DFT results

According to hybrid DFT (HSE06), monoclinic ordered Cu2ZnSnSe0.5S3.5 in Pm (remark: doubtful: it includes the strain energy of another functional's geometry) has a Cu2ZnSnS4–Cu2ZnSnSe4 mixing energy (Pmn21 endmembers as reference) of 3.609 meV per atom.